Computed values

| crystal | symmetry | case | functional | energy relative to the unstrained cell [meV/atom] | mean in-plane stress, positive in tension [GPa] |
|---|---|---|---|---|---|
| MnCdTe₂ | #8 | +1.5% (001) biaxial strain | CHGNet 0.3.0 (machine-learned potential) | 1.764 | 0.539 |
| Ga2AlAs2Sb | I-4m2 | +1% biaxial strain in the (001) plane | PBEsol+D3(BJ) | 1.525 | 0.980 |
| MnNbN | #109 | (001) in-plane biaxial strain of +2%, no out-of-plane cell relaxation | PET-OMat-S (machine-learned potential) | 15.07 | 9.221 |
| ordered W₀.₇₅Mo₀.₂₅O₃ | #25 | +0.8% (001) biaxial strain | DFT-PBEsol | 2.460 | 3.538 |
| 1T-HfSe2 | P-3m1 | -3% biaxial strain in the (0001) plane | optB86b-vdW | 20.73 | -4.377 |
| ZnCdSeS | #25 | -2% (001) biaxial strain | DFT-PBE | 4.199 | -1.268 |
| 14H-SiC | P3m1 | +1% biaxial strain in the (0001) plane | DFT-PBE | 3.165 | 5.538 |
| wolframite-type TaScO₄ | - | (100) in-plane biaxial strain of +1.6%, no out-of-plane cell relaxation | DFT-PBEsol | 6.356 | 6.022 |